First-principles data

| Compound | Space group | Case | Method | Remark | Surface energy σ [J m-2] |
|---|---|---|---|---|---|
| Ru$_2$Co(11$\bar{2}$0) surface | No. 187 | 4.0 Å slab | HSE06 hybrid DFT | doubtful: it includes the strain energy of another functional's geometry | 2.58 |